First-principles data

- SrAs (10-10) surface [P-62m], 14.3 Å thick: PBE (remark: doubtful: it includes the strain energy of another functional's geometry) surface energy σ 0.90 J/m2
- Te2Se (100) surface [C2], 10.8 Å thick: PET-OMat-S (machine-learned potential) surface energy σ 0.09 J/m2
- VFeB2 [Amm2], (010) surface, 7.5 Å film: PBE surface energy σ 3.61 J/m2
- KAgSb2S4 (100) surface [C2], 13.6 Å thick: PBE+D3 (remark: doubtful: it includes the strain energy of another functional's geometry) surface energy σ 0.24 J/m2
- MoRuGe2 (100) surface [P21], 14.7 Å thick: r2SCAN (remark: doubtful: it includes the strain energy of another functional's geometry) surface energy σ 2.06 J/m2
- Pb5SnSe6 (010) surface [C2/m], 12.9 Å thick: PBEsol surface energy σ 0.37 J/m2
- MoPt2-type VPt2 (100) surface [Immm], 9.6 Å thick: PET-OMat-S (machine-learned potential) surface energy σ 2.27 J/m2
- rock-salt BaSe (001) surface, 13.1 Å thick: PET-OMat-S (machine-learned potential) surface energy σ 0.29 J/m2
- ZrTa2Ga9 (100) surface [C2/m], 20.7 Å thick: LDA (remark: doubtful: it includes the strain energy of another functional's geometry) surface energy σ 1.57 J/m2
- HfTiS4 (010) surface [Pc], 12.4 Å thick: PBE surface energy σ 0.74 J/m2
- TiVSi2 (010) surface [Cmmm], 6.3 Å thick: PBEsol surface energy σ 1.51 J/m2
- Sn2GeSeTe2 (010) surface [P21/m], 8.7 Å thick: SevenNet-0 (machine-learned potential) surface energy σ 0.13 J/m2